Q: What does PBEsol ΔSCF on r2SCAN geometries give for a Ti atom (bonded to 1 O at 1.95 Å and 5 N at 2.01 to 2.33 Å; 2.4 Å from the defect's centre; in the electrode's outer plane) at an O vacancy (2.1 Å into the monoclinic HfO2(010) from the electrode's outer plane) in a stack of TiN(001)/m-HfO2(010)/TiN(001) (+7.5 O/nm²) (remark: atoms' shifts narrowly missed their lab check; one small model of the interface; includes a wider rearrangement of the stack)?
A: The ΔEB(Ti 2p) relative to the same atom in the defect-free system is -0.11 eV, the contribution of initial-state effects to the titanium 2p XPS shift compared with the same atom without the defect is -0.14 eV and the final-state contribution to the Ti 2p core-level shift relative to the same atom without the defect is 0.03 eV.